DFT results

| Crystal | Symmetry | Case | Method | Remark | Lattice thermal conductivity at 300 K (1e17 defects/cm³) [W/(m K)] | Lattice thermal conductivity at 300 K (1e18 defects/cm³) [W/(m K)] | Lattice thermal conductivity at 300 K (1e19 defects/cm³) [W/(m K)] | Lattice thermal conductivity at 300 K (1e20 defects/cm³) [W/(m K)] |
|---|---|---|---|---|---|---|---|---|
| zinc-blende BP | F-43m | interstitial C, neutral | r²SCAN + T-matrix and Boltzmann transport | this method missed its lab check | 467 | 431 | 306 | 137 |